Computed values

Formula; Space group; Functional; Remark; Energy of mixing from Cs2MgCdP2 and Cs2MgCdAs2 in the P-4m2 structure [meV/atom]
Cd2Mg2Cs4AsP3; Fmm2; SCAN; doubtful: it includes the strain energy of another functional's geometry; 1.612